| crystal | symmetry | theory | remark | alloy formation enthalpy from the C2/m parent compounds BaSiS3 and BaSnS3 [meV/atom] |
|---|---|---|---|---|
| SnBa2SiS6 | C2 | MACE-MPA-0 (machine-learned potential) | doubtful: the cell and its end members may not have kept one structure | 17.50 |